Simulation summary

Within DFT-LDA, Mn2P (space group I4/mcm) (remark: doubtful: it includes the strain energy of another functional's geometry) is found to have a formation energy per atom of -0.41 eV atom⁻¹. C2ZnN2Se2 (space group C2/m) (at 0.5 GPa) was studied in DFT-LDA, where its volume per atom equals 17.1 Å3/atom. Within r2SCAN meta-GGA, Nb5Al2C2N (space group #166) is found to have a density ρ of 6.765 g/cm3, an average nearest-neighbour interatomic distance of 2.321 Å, a cell parameter a of 3.069 Å, a lattice parameter c of 50.26 Å and a d_avg (Nb site to first-shell neighbours) of 2.200 Å. Within DD-r2SCANH, LiTaO2 (space group #194) is found to have a theoretical bandgap of 2.85 eV.